Calculated properties

[HISS] Nb2MoN3 (P-6m2): density of states within about 0.4 eV of the Fermi level = 0.315 states/eV per atom
[optB88-vdW] Mg3Au2Zn (P4/mmm), Pt-on-Au substitution, 1-in-16 replacement: density of states within about 0.4 eV of the Fermi level = 0.267 states/eV per atom
[DFT (PBEsol)] Ti2Pt3Pd3 (P63/mmc), neutral Pd-on-Ti antisite defect (site 1 of 2), 48-atom host supercell, chemical potentials taken from the elemental phases: defect formation energy = 3.31 eV
[DFT (PBEsol)] V4Fe3CoPt2Ni6 (C2): density of states within about 0.4 eV of the Fermi level = 0.939 states/eV per atom, spin polarisation near the Fermi level = -14.19 %, largest spin moment on one atom = 2.669 μB, energy of mixing from V2Fe2PtNi3 and V2Co2PtNi3 in the I4mm structure = -7.959 meV/atom
[CAM-B3LYP] Dion–Jacobson phase CsSr2Nb3O10, neutral O vacancy (5-fold site), 32-atom supercell (remark: doubtful: the run may have ended in a false, metastable or unconverged electronic or spin state): calculated gap between filled and empty levels = 0.000 eV
[DFT (LDA)] Sc3NiPtCu3 (P-62c) (remark: doubtful: it includes the strain energy of another functional's geometry): energy of formation = -0.39 eV/atom
[BEEF-vdW] TiRh3 (Pm-3m), Cr substituting for Ti, 1 in 8: density of states within about 0.4 eV of the Fermi level = 0.908 states/eV per atom
[DFT (r2SCAN)] Ba2IrCuO6 (I4/m), neutral Ba vacancy, 30-atom cell (remark: not the ground state; doubtful): mean outward shift of the defect site's first shell of neighbours = 0.034 Å, largest shift of a host atom = 0.334 Å